Relaxed structures from a DFT study of these cases:
- N on O's site with added H near the interface of amorphous Al2O3 on amorphous InGa3Zn2O8
- N on O's site near the interface of amorphous Al2O3 on amorphous InGa3Zn2O8

They can include metastable forms and reference structures, such as a clean host or a free molecule. Learned potentials proposed many of the starting structures, and made any amorphous part.

A periodic cell (Al52Ga30HIn10NO157Zn20, charge +4, net moment 2 μB), relaxed in r2SCAN:
271
Lattice="11 0 0 0 11 0 0 0 25.3497" pbc="T T T"
Ga 8.296 3.887 0.209
O 7.8 9.375 0.212
O 0.265 9.899 0.287
In 2.486 3.889 0.417
Zn 7.34 0.282 0.639
O 5.554 7.152 0.607
Zn 3.575 0.714 0.725
Ga 9.541 9.13 0.893
Ga 5.519 5.219 0.96
Ga 3.453 7.308 0.973
O 8.886 5.475 1.069
O 5.772 3.207 1.194
O 3.66 5.439 1.155
In 10.94 6.205 1.214
O 1.519 7.72 1.18
O 9.008 2.837 1.557
O 0.362 1.014 1.726
O 2.948 2.313 1.732
Zn 10.946 2.889 1.657
Zn 1.463 9.644 1.877
O 3.25 10.257 1.931
O 8.95 10.545 2.148
O 6.237 0.387 2.271
O 0.709 4.504 2.333
O 9.818 7.812 2.277
Ga 6.038 2.155 2.636
Zn 8.224 6.474 2.633
O 3.949 7.822 2.749
O 5.996 5.538 2.795
Ga 10.287 0.399 3.078
Zn 8.715 3.803 3.141
O 7.198 8.037 3.095
Ga 5.591 7.297 3.405
Ga 2.789 2.03 3.509
In 7.291 10.035 3.503
O 0.362 9.851 3.559
Ga 3.866 10.016 3.61
O 4.625 2.621 3.876
O 7.321 2.607 3.877
Zn 4.716 4.659 3.894
O 0.885 6.767 3.876
Ga 10.632 8.103 3.909
Ga 1.185 4.873 4.072
O 10.058 1.838 4.247
O 8.771 5.353 4.18
Zn 2.746 7.168 4.196
O 2.896 0.464 4.439
O 5.438 9.779 4.542
O 1.711 2.999 4.619
O 3.047 5.26 4.637
O 2.956 8.902 5.009
O 8.61 10.736 5.012
Ga 8.336 1.61 5.081
Zn 1.482 10.222 5.082
O 5.198 7.17 5.254
Ga 5.439 2.556 5.557
O 10.13 8.195 5.638
O 5.916 4.327 5.665
Zn 10.87 2.849 5.786
O 0.478 4.78 5.847
O 6.625 1.238 5.954
In 7.917 5.034 6.045
Ga 4.553 8.777 6.007
O 8.805 2.932 6.404
In 2.424 4.062 6.503
Zn 4.905 5.836 6.598
Zn 10.882 6.541 6.576
O 4.028 2.395 6.815
In 9.201 9.676 6.769
O 1.179 10.514 6.906
Zn 2.547 0.885 7.047
O 4.44 10.488 7.02
Ga 6.248 10.89 7.111
O 9.217 5.936 7.324
O 7.17 9.343 7.328
O 1.204 2.449 7.406
O 1.456 7.269 7.485
O 3.555 5.169 7.784
O 6.483 5.92 7.796
O 4.354 8.081 7.835
Ga 1.126 8.984 7.938
O 9.377 0.391 8.128
In 8.29 2.204 8.323
O 10.321 8.909 8.419
Ga 4.665 2.018 8.539
O 6.331 1.191 8.555
Zn 2.903 6.761 8.726
In 6.309 7.885 8.789
Ga 4.007 9.814 8.767
Zn 9.122 5.175 9.018
O 3.387 0.825 9.051
Ga 0.623 2.671 9.129
O 9.923 3.282 9.292
Ga 5.934 4.907 9.254
O 2.279 9.437 9.329
O 7.518 3.943 9.483
O 4.795 3.434 9.686
O 5.538 9.684 9.807
Ga 9.869 0.068 9.906
O 1.7 3.976 9.949
Ga 9.68 8.028 9.881
O 7.928 7.564 9.985
O 5.077 6.345 10.052
Zn 6.644 0.159 10.345
O 0.494 1.13 10.331
O 10.154 6.289 10.284
Zn 2.225 0.094 10.47
O 8.391 1.117 10.481
Ga 3.33 3.734 10.72
O 2.18 6.954 10.678
O 10.026 9.545 10.953
In 0.764 5.452 11.183
In 8.741 3.061 11.252
Zn 8.003 6.618 11.719
H 4.895 1.095 11.846
N 2.829 2.029 11.762
Ga 4.607 6.516 11.834
O 5.857 1.127 11.87
Ga 2.188 8.347 11.92
O 10.686 3.439 12.026
O 2.846 10.076 11.955
O 3.697 4.858 12.085
O 8.215 4.773 12.215
Ga 0.449 1.74 12.302
O 6.23 7.003 12.486
O 3.484 1.84 12.788
O 10.341 0.439 12.904
Ga 10.008 9.449 12.906
O 3.667 7.674 12.957
O 8.581 8.149 12.959
O 0.64 8.354 13.024
O 0.587 5.589 13.23
Zn 4.308 9.774 13.171
Ga 6.373 1.859 13.504
O 8.196 2.119 13.536
O 6.096 3.663 13.635
Ga 6.876 8.229 13.695
O 1.093 2.526 13.835
Zn 4.236 4.133 13.763
Al 7.851 4.2 13.838
O 6.159 9.984 13.829
Al 0.07 4.024 13.882
Al 0.676 7.034 14.238
Ga 9.396 0.839 14.639
O 9.473 4.098 14.673
O 9.627 9.954 14.691
O 7.473 5.657 14.833
O 3.396 9.322 14.849
O 4.222 5.719 15.03
Al 3.77 7.546 15.013
O 5.433 1.36 15.06
O 2.102 6.782 15.187
O 5.8 7.618 15.188
O 3.276 3.389 15.361
O 10.359 7.177 15.37
Al 6.242 10.808 15.432
Al 1.393 2.427 15.638
O 0.874 4.227 15.611
Al 2.524 5.077 15.747
Al 5.872 5.781 15.682
Al 2.238 10.246 15.696
Al 8.821 6.386 15.773
O 7.862 0.366 15.877
O 2.285 0.942 15.897
O 10.464 1.881 15.868
Al 9.985 8.871 16.049
Al 4.73 2.679 16.139
O 0.721 9.494 16.15
O 8.306 8.097 16.177
Al 9.677 3.467 16.415
O 5.79 4.083 16.463
O 5.661 9.709 16.648
Al 6.658 8.163 16.795
O 8.041 2.796 17.005
O 8.94 5.104 17.005
O 3.924 7.65 17.03
O 6.626 6.316 17.271
Al 7.263 4.349 17.432
O 2.86 10.165 17.445
Al 7.928 1.118 17.497
O 2.551 5.203 17.509
O 4.336 1.894 17.632
O 1.557 2.533 17.67
Al 4.303 9.241 17.658
Al 2.687 1.062 17.887
Al 1.078 9.53 17.91
Al 2.802 6.829 18.131
O 10.362 3.428 18.162
O 10.221 9.055 18.173
Al 1.217 4.268 18.34
O 6.542 0.51 18.391
O 9.409 0.757 18.409
O 1.432 7.894 18.359
O 0.959 0.19 18.547
Al 10.953 1.758 18.485
O 6.866 8.472 18.542
O 0.157 5.684 18.572
Al 9.498 5 18.958
Al 7.272 6.748 19
Al 10.754 7.362 19.033
O 7.526 4.695 19.142
O 9.015 6.797 19.121
Al 5.168 1.475 19.215
O 4.619 9.289 19.416
Al 9.51 10.253 19.368
O 3.392 0.863 19.611
Al 6.441 9.934 19.596
O 3.529 6.695 19.722
O 1.945 4.2 20.036
O 0.521 1.888 20.199
O 6.02 2.764 20.18
O 6.003 6.356 20.165
O 8.057 10.203 20.285
Al 1.054 0.157 20.472
O 2.134 9.718 20.544
O 5.605 0.317 20.625
Al 6.176 4.575 20.557
Al 4.909 7.722 20.581
O 9.858 4.659 20.677
O 0.178 7.442 20.744
Al 3.821 10.444 20.717
Al 3.003 5.427 20.821
O 10.529 10.3 20.763
Al 1.364 2.993 21.226
O 6.277 8.766 21.227
O 4.416 4.506 21.37
Al 1.743 8.14 21.525
Al 6.634 1.629 21.558
Al 0.114 5.765 21.586
O 3.661 8.26 21.799
O 8.31 2.313 21.941
O 1.89 6.251 21.907
Al 7.654 9.611 21.919
O 7.232 4.82 22.035
Al 8.892 4.152 22.086
O 2.732 2.404 22.23
O 1.051 0.414 22.265
O 0.531 3.989 22.383
O 3.916 10.903 22.523
Al 10.667 10.193 22.594
Al 4.178 3.319 22.658
O 9.136 9.049 22.721
O 7.044 0.102 22.77
O 9.841 5.928 22.845
O 5.65 2.368 22.864
O 0.872 8.84 23.027
Al 2.508 0.815 23.069
O 5.052 6.424 23.227
Al 6.601 5.757 23.403
Al 4.235 7.916 23.428
Al 9.306 7.441 23.533
Al 5.397 10.821 23.53
Al 8.726 1.69 23.565
O 10.039 0.523 23.904
O 9.318 3.553 23.891
O 7.607 7.123 23.956
O 5.468 9.115 24.018
Al 0.082 3.984 24.051
O 4.065 3.442 24.421
O 2.946 8.029 24.617
O 2.157 0.531 24.732
Al 5.728 2.58 24.765
O 6.652 4.585 24.787
Al 1.107 8.397 24.772
O 7.541 1.942 24.875
O 5.197 0.812 24.985
O 0.935 5.186 24.993
O 10.312 7.716 24.972
Al 6.62 8.188 25.013
O 0.604 2.617 25.054
Al 0.447 0.756 25.239

A periodic cell (Al52Ga30HIn10NO157Zn20, charge +2), relaxed in r2SCAN:
271
Lattice="11 0 0 0 11 0 0 0 25.3497" pbc="T T T"
Ga 8.328 3.945 0.247
O 7.866 9.387 0.196
O 0.288 9.922 0.284
In 2.509 3.916 0.432
O 5.572 7.196 0.598
Zn 7.522 0.32 0.66
Zn 3.583 0.708 0.704
Ga 5.536 5.251 0.94
Ga 9.588 9.118 0.915
Ga 3.467 7.366 0.968
O 3.682 5.486 1.134
O 8.958 5.519 1.072
O 5.81 3.223 1.184
In 0.01 6.222 1.248
O 1.545 7.753 1.169
O 8.994 2.869 1.593
O 2.996 2.321 1.691
Zn 10.941 2.893 1.712
O 3.3 10.117 1.727
O 0.369 1.014 1.764
Zn 1.451 9.707 1.912
O 9.001 10.572 2.125
O 6.296 0.383 2.185
O 0.796 4.494 2.323
O 9.891 7.827 2.312
Ga 6.058 2.129 2.604
Zn 8.313 6.455 2.696
O 3.974 7.835 2.748
O 6.034 5.557 2.756
O 7.262 8.049 3.01
Ga 10.309 0.389 3.16
Zn 8.715 3.724 3.257
Ga 5.651 7.326 3.339
Ga 3.882 9.911 3.443
Ga 2.844 2.048 3.478
In 7.327 10.049 3.47
O 0.412 9.867 3.626
O 0.962 6.758 3.832
O 7.301 2.507 3.924
O 4.673 2.598 3.852
Zn 4.795 4.635 3.873
Ga 10.719 8.107 3.959
O 2.891 0.378 4.143
Ga 1.282 4.864 4.074
O 10.055 1.91 4.246
O 8.769 5.314 4.235
Zn 2.807 7.171 4.255
O 5.454 9.794 4.391
O 1.771 2.996 4.595
O 3.137 5.261 4.655
O 8.713 10.731 4.933
O 2.989 8.929 4.999
Ga 8.371 1.583 5.168
O 5.247 7.251 5.169
Zn 1.649 10.363 5.174
Ga 5.552 2.538 5.531
O 5.964 4.346 5.583
O 10.074 8.065 5.642
Zn 10.781 2.968 5.83
O 0.573 4.784 5.838
Ga 4.631 8.865 5.946
O 6.718 1.231 6.096
In 7.885 5.083 6.138
O 8.811 2.95 6.441
Zn 4.862 5.896 6.42
In 2.5 3.93 6.513
Zn 10.844 6.442 6.636
O 4.122 2.5 6.722
In 9.251 9.657 6.734
O 0.757 10.316 6.832
O 4.568 10.476 6.958
O 7.206 9.276 7.275
Ga 6.337 10.87 7.289
O 9.242 5.817 7.446
O 1.017 2.538 7.451
O 1.425 7.129 7.558
O 6.383 6.039 7.672
O 3.694 5.136 7.753
O 4.265 8.086 7.757
Zn 1.545 0.688 7.9
Ga 1.007 8.814 7.984
O 9.113 0.386 8.075
Ga 4.52 1.976 8.429
In 8.101 2.278 8.383
O 10.213 8.861 8.488
Ga 3.923 9.82 8.642
O 6.199 1.186 8.663
Zn 2.965 6.725 8.769
In 6.225 7.888 8.755
O 3.248 0.77 8.899
Ga 5.51 4.884 8.959
Ga 0.381 2.852 9.18
O 7.169 4.012 9.175
Zn 8.723 5.285 9.188
O 2.167 9.538 9.209
O 9.667 3.348 9.462
O 4.541 3.351 9.642
O 5.471 9.702 9.69
Ga 9.756 0.069 9.817
O 0.415 1.036 9.838
O 1.568 4.099 9.862
O 7.828 7.388 9.935
O 4.881 6.354 9.972
Ga 9.543 8.013 9.954
Zn 6.391 0.244 10.489
O 8.282 1.079 10.516
O 9.996 6.295 10.471
Zn 2.333 0.199 10.593
O 2.07 7.019 10.648
Ga 3.105 3.523 10.763
O 9.857 9.578 10.966
In 0.72 5.505 11.207
In 8.913 2.815 11.48
N 2.509 1.929 11.632
Zn 8.026 6.462 11.736
Ga 4.584 6.372 11.811
O 2.999 9.968 11.878
O 3.619 4.754 12.034
Ga 2.261 8.316 11.959
O 5.556 0.805 12.129
O 10.812 3.43 12.099
O 8.165 4.583 12.192
H 4.265 1.436 12.369
O 6.225 6.903 12.435
Ga 0.774 1.801 12.453
O 3.44 1.878 12.783
O 10.494 0.557 12.887
Ga 10.011 9.412 12.859
O 3.638 7.495 12.961
O 8.607 8.035 12.954
O 0.666 8.383 13.033
Zn 4.472 10.114 13.097
O 0.605 5.621 13.281
Ga 6.348 1.758 13.466
O 8.195 2.047 13.562
Ga 6.877 8.149 13.64
O 6.053 3.562 13.696
Zn 4.093 3.872 13.666
Al 0.108 4.064 13.947
Al 7.813 4.122 13.851
O 6.306 9.913 13.894
O 1.17 2.638 14.005
Al 0.713 7.073 14.262
Ga 9.491 0.861 14.624
O 9.645 9.967 14.605
O 9.477 4.059 14.671
O 3.46 9.357 14.739
O 7.476 5.609 14.822
Al 3.807 7.539 14.858
O 4.206 5.671 14.988
O 5.496 1.301 15.12
O 2.13 6.84 15.234
O 5.798 7.565 15.152
O 10.369 7.194 15.368
O 3.282 3.374 15.456
Al 6.359 10.773 15.458
Al 5.847 5.734 15.642
Al 2.301 10.242 15.648
Al 1.487 2.485 15.738
O 0.873 4.296 15.739
Al 8.823 6.389 15.744
Al 2.576 5.117 15.766
O 7.968 0.34 15.923
O 2.307 0.936 15.939
O 10.5 1.879 15.932
Al 9.983 8.891 15.992
Al 4.781 2.653 16.14
O 8.303 8.103 16.142
O 0.74 9.52 16.098
Al 9.723 3.483 16.424
O 5.809 4.07 16.483
O 5.702 9.692 16.648
Al 6.644 8.125 16.765
O 8.077 2.815 17.018
O 8.976 5.123 16.995
O 4.002 7.644 17.056
O 6.655 6.297 17.245
Al 7.292 4.373 17.416
O 2.892 10.14 17.418
Al 7.98 1.136 17.507
O 2.607 5.226 17.538
O 4.372 1.883 17.644
O 1.603 2.545 17.701
Al 4.343 9.237 17.652
Al 2.723 1.044 17.878
Al 1.097 9.542 17.855
Al 2.843 6.859 18.126
O 10.397 3.448 18.179
O 10.245 9.076 18.153
Al 1.242 4.3 18.316
O 1.457 7.916 18.338
O 6.587 0.515 18.392
O 9.445 0.785 18.446
O 0.996 0.19 18.534
Al 10.99 1.772 18.474
O 6.881 8.46 18.523
O 0.183 5.71 18.566
Al 9.53 5.02 18.949
Al 7.297 6.75 18.981
Al 10.784 7.386 19.016
O 7.558 4.713 19.135
O 9.041 6.817 19.118
Al 5.204 1.476 19.213
O 4.652 9.304 19.415
Al 9.546 10.263 19.363
O 3.416 0.859 19.613
Al 6.476 9.933 19.576
O 3.538 6.726 19.737
O 1.947 4.226 20.041
O 6.021 6.362 20.147
O 0.557 1.892 20.191
O 6.052 2.774 20.178
O 8.09 10.191 20.273
Al 1.093 0.163 20.457
Al 6.205 4.588 20.549
O 5.64 0.326 20.62
Al 4.936 7.732 20.573
O 2.168 9.723 20.552
O 9.885 4.684 20.673
O 0.215 7.458 20.731
Al 3.854 10.448 20.717
Al 3.019 5.442 20.815
O 10.564 10.309 20.759
Al 1.378 3.008 21.224
O 6.309 8.767 21.222
O 4.438 4.523 21.356
Al 1.774 8.155 21.526
Al 6.663 1.645 21.562
Al 0.138 5.786 21.578
O 3.697 8.276 21.803
O 8.343 2.341 21.945
O 1.912 6.261 21.916
Al 7.677 9.624 21.913
O 7.261 4.845 22.03
Al 8.927 4.187 22.09
O 1.081 0.434 22.25
O 2.757 2.434 22.231
O 0.531 3.988 22.391
O 3.94 10.923 22.516
Al 10.698 10.218 22.59
Al 4.206 3.35 22.66
O 9.165 9.074 22.718
O 7.059 0.117 22.754
O 9.861 5.959 22.832
O 5.685 2.41 22.857
O 0.896 8.861 23.025
Al 2.532 0.839 23.06
O 5.085 6.434 23.22
Al 6.638 5.782 23.402
Al 4.273 7.929 23.429
Al 9.338 7.47 23.541
Al 5.42 10.839 23.529
Al 8.767 1.74 23.573
O 10.065 0.556 23.9
O 9.334 3.592 23.906
O 7.636 7.151 23.953
O 5.505 9.134 24.011
Al 0.104 3.998 24.069
O 4.098 3.49 24.418
O 2.967 8.043 24.593
O 2.151 0.576 24.715
Al 5.749 2.586 24.766
O 6.697 4.629 24.798
Al 1.137 8.426 24.776
O 5.175 0.853 24.943
O 7.57 1.949 24.87
O 0.968 5.207 24.986
O 10.349 7.731 24.974
Al 6.66 8.222 25.02
O 0.586 2.638 25.094
Al 0.458 0.78 25.264

A periodic cell (Al52Ga30HIn10NO157Zn20), relaxed in r2SCAN:
271
Lattice="11 0 0 0 11 0 0 0 25.3497" pbc="T T T"
Ga 8.365 3.908 0.223
O 7.868 9.384 0.23
O 0.287 9.914 0.286
In 2.511 3.909 0.431
Zn 7.57 0.337 0.707
Zn 3.603 0.695 0.687
O 5.62 7.199 0.748
Ga 5.543 5.234 0.95
Ga 9.589 9.099 0.925
Ga 3.435 7.344 0.995
O 5.785 3.196 1.199
O 3.686 5.474 1.153
O 8.952 5.468 1.153
In 10.983 6.199 1.246
O 1.516 7.735 1.196
O 8.981 2.829 1.607
O 2.985 2.303 1.68
Zn 10.926 2.874 1.7
O 3.293 10.119 1.728
O 0.368 0.994 1.769
Zn 1.445 9.716 1.904
O 8.999 10.567 2.13
O 6.281 0.363 2.174
O 0.783 4.474 2.32
O 9.873 7.808 2.326
Ga 6.047 2.106 2.612
O 6.025 5.505 2.782
Zn 8.312 6.416 2.762
O 3.934 7.827 2.763
O 7.272 8.01 3.08
Ga 10.299 0.384 3.168
Zn 8.687 3.708 3.257
Ga 5.634 7.292 3.276
Ga 3.864 9.879 3.443
Ga 2.826 2.022 3.461
In 7.306 10.023 3.453
O 0.392 9.841 3.616
O 7.295 2.474 3.924
O 4.654 2.556 3.852
Zn 4.785 4.594 3.896
O 0.962 6.738 3.857
Ga 10.718 8.082 3.957
O 2.875 0.355 4.139
Ga 1.273 4.833 4.065
O 10.028 1.872 4.279
O 8.735 5.26 4.304
Zn 2.81 7.146 4.298
O 5.441 9.772 4.37
O 1.757 2.969 4.575
O 3.116 5.226 4.658
O 8.681 10.691 4.914
O 2.986 8.913 5.021
O 5.201 7.215 5.122
Zn 1.633 10.326 5.142
Ga 8.331 1.544 5.193
Ga 5.496 2.473 5.548
O 5.916 4.279 5.61
O 10.037 8.005 5.631
Zn 10.706 2.961 5.84
O 0.534 4.745 5.812
Ga 4.667 8.838 5.938
O 6.665 1.159 6.06
In 7.823 5.014 6.21
Zn 4.82 5.882 6.397
O 8.764 2.892 6.489
In 2.458 3.89 6.51
Zn 10.771 6.361 6.611
O 4.055 2.447 6.714
In 9.138 9.561 6.677
O 0.649 10.276 6.746
O 4.593 10.434 6.945
O 7.105 9.155 7.213
Ga 6.367 10.829 7.322
O 0.96 2.526 7.411
O 9.202 5.769 7.493
O 1.331 7.091 7.519
O 6.325 6.016 7.647
Zn 1.502 0.68 7.711
O 3.651 5.114 7.723
O 4.233 8.042 7.744
Ga 0.914 8.785 7.892
O 8.828 0.259 7.996
Ga 4.453 1.914 8.425
In 8.061 2.231 8.473
O 10.135 8.937 8.527
Ga 3.885 9.787 8.6
O 6.141 1.155 8.658
Zn 2.896 6.696 8.715
O 3.161 0.687 8.784
In 6.175 7.825 8.783
Ga 5.444 4.825 8.926
O 7.132 4.001 9.075
O 2.116 9.43 9.093
Ga 0.377 2.763 9.193
Zn 8.773 5.146 9.251
O 9.663 3.251 9.536
O 0.255 0.865 9.553
O 4.486 3.299 9.617
O 5.431 9.682 9.685
Ga 9.636 10.89 9.685
O 1.616 3.971 9.815
Ga 9.516 7.921 9.947
O 4.863 6.303 9.95
O 7.79 7.343 9.977
Zn 1.937 0.104 10.339
O 10.058 6.238 10.394
Zn 6.429 0.191 10.48
O 8.278 0.992 10.478
O 2.092 6.879 10.606
Ga 3.082 3.295 10.833
O 9.81 9.491 10.996
In 0.732 5.36 11.194
N 2.494 1.67 11.52
In 9.141 2.586 11.663
Zn 7.885 6.31 11.733
O 2.731 9.885 11.674
Ga 4.487 6.32 11.767
Ga 2.19 8.184 11.889
O 5.568 1.057 11.973
O 3.579 4.658 12.024
O 10.989 3.524 12.079
O 8.208 4.453 12.138
Zn 3.838 0.396 12.161
O 6.116 6.882 12.409
Ga 1.03 1.638 12.692
O 10.257 1.074 12.783
Ga 9.864 9.114 12.838
H 1.897 10.373 12.921
O 3.524 7.432 12.96
O 8.522 7.834 12.965
O 0.622 8.296 12.999
O 0.683 5.633 13.302
Ga 6.232 1.886 13.424
Ga 6.758 8.227 13.54
O 1.613 10.989 13.645
O 8.059 2.139 13.65
O 5.995 3.689 13.693
Zn 4.094 4.112 13.764
Al 7.841 4.106 13.835
O 6.591 10.018 13.782
Al 0.149 4.064 13.862
O 1.332 2.767 14.066
Al 0.708 7.049 14.29
O 9.716 10.023 14.427
Ga 9.468 0.946 14.566
O 9.54 4.055 14.615
O 7.503 5.617 14.798
Al 3.757 7.499 14.796
O 4.208 5.7 15.016
O 5.53 1.358 15.106
O 5.771 7.612 15.089
O 3.359 9.296 15.097
O 2.109 6.823 15.278
O 10.339 7.276 15.34
Al 1.991 10.445 15.263
Al 6.493 10.835 15.309
O 3.313 3.429 15.511
Al 5.881 5.785 15.626
Al 8.782 6.488 15.746
Al 1.492 2.514 15.827
O 8.087 0.364 15.911
O 10.555 1.909 15.896
O 0.849 4.306 15.894
Al 2.555 5.138 15.862
Al 9.95 8.995 15.914
O 2.329 0.965 16.051
O 8.284 8.219 16.101
O 0.651 9.647 16.118
Al 4.82 2.695 16.163
Al 9.846 3.57 16.394
O 5.848 4.125 16.491
O 5.756 9.808 16.515
Al 6.603 8.215 16.744
Al 4.093 9.353 16.737
O 8.149 2.871 16.963
O 9.034 5.186 16.952
O 4.122 7.648 17.038
O 6.732 6.376 17.183
Al 7.365 4.418 17.378
Al 8.05 1.205 17.475
O 2.658 5.306 17.611
O 2.922 10.194 17.629
O 4.388 1.941 17.661
O 1.625 2.578 17.779
Al 1.167 9.612 17.844
Al 2.756 1.033 17.923
O 10.4 3.479 18.206
Al 2.947 6.975 18.161
O 10.283 9.117 18.215
O 6.62 0.62 18.335
Al 1.277 4.35 18.345
O 1.486 7.947 18.266
O 9.444 0.824 18.501
O 6.926 8.55 18.468
O 0.985 0.234 18.605
Al 0.005 1.817 18.55
O 0.204 5.738 18.611
Al 7.331 6.848 18.937
Al 9.546 5.063 18.969
Al 10.828 7.443 18.991
O 7.589 4.778 19.098
O 9.072 6.865 19.105
Al 5.22 1.563 19.213
Al 6.461 10.073 19.388
Al 9.534 10.267 19.389
O 3.481 0.94 19.671
O 4.807 9.362 19.658
O 3.553 6.804 19.79
O 6.04 2.918 20.136
O 1.978 4.256 20.074
O 6.048 6.452 20.099
O 8.034 10.084 20.25
O 0.556 1.922 20.265
Al 1.07 0.176 20.5
Al 6.23 4.709 20.528
O 5.795 0.471 20.629
Al 4.99 7.839 20.644
O 2.178 9.755 20.597
O 9.871 4.704 20.694
O 0.261 7.505 20.711
Al 3.864 10.479 20.686
Al 3.028 5.505 20.833
O 10.516 10.368 20.813
Al 1.402 3.048 21.256
O 4.459 4.617 21.4
Al 6.65 1.823 21.486
Al 1.809 8.161 21.549
Al 0.131 5.831 21.56
O 6.327 8.584 21.639
O 1.891 6.261 21.942
O 3.674 8.216 21.892
Al 7.688 9.572 21.913
O 8.331 2.351 21.972
O 7.266 4.89 22.038
Al 8.944 4.213 22.15
O 1.103 0.423 22.296
O 2.78 2.458 22.258
O 0.519 4.001 22.409
O 4.003 10.936 22.494
Al 10.712 10.197 22.617
Al 4.217 3.408 22.672
O 9.183 9.067 22.738
O 9.865 6.036 22.793
O 7.189 0.11 22.863
O 5.707 2.47 22.851
Al 2.578 0.838 23.06
O 0.906 8.848 23.051
Al 6.652 5.784 23.448
Al 8.528 1.375 23.468
O 5.075 6.401 23.456
Al 4.294 7.927 23.488
Al 5.462 10.813 23.538
Al 9.325 7.482 23.562
O 10.028 0.493 23.894
O 9.324 3.759 23.939
Al 0.088 3.986 24.079
O 7.654 7.124 24.055
O 5.458 9.156 24.166
O 4.104 3.504 24.432
O 2.962 8.033 24.641
O 2.16 0.574 24.715
Al 5.759 2.608 24.77
O 6.699 4.591 24.826
Al 1.135 8.406 24.791
O 5.171 0.88 24.907
O 7.583 1.932 24.871
O 0.971 5.187 25.002
O 10.344 7.718 24.999
O 0.562 2.616 25.095
Al 6.654 8.208 25.083
Al 0.451 0.771 25.245
